Computed values

Formula	System	Functional	Remark	Result
a shorted capacitor of wurtzite Al0.67Sc0.33N (0001) between Pt(111) electrodes	8 cation planes thick, ordered alloy with zigzag chains of the rarer cation, fcc Pt strained to fit the film, abrupt single-domain model, with Ta in place of the metal of the electrode's first plane at its top interface, polarized toward the top interface	r²SCAN+rVV10	not checked against measurements; an electrode reconstructed	out-of-plane polarization in the film's middle as a share of the bulk's 100 %
Si(100)-(2×1), with one Br on each dimer atom	one impact of a neutral 25 eV Ne atom, incident along the normal, aimed at a point 0.1 Å from the highest Si atom, on a line that passes 0.77 Å from Br 2.1 Å above the top and 0.10 Å from Si at the top, slab at 0 K, depths below the host's highest atom, negative above it	r²SCAN molecular dynamics	one trajectory, not a mean	depth of the projectile (at 0.8 fs) -5.37 Å; depth of the projectile (at 5 fs) -4.72 Å; depth of the projectile (at 9.3 fs) -4.07 Å; depth of the projectile (at 13.8 fs) -3.43 Å; depth of the projectile (at 17.3 fs) -3.09 Å; depth of the projectile (at 21.1 fs) -2.90 Å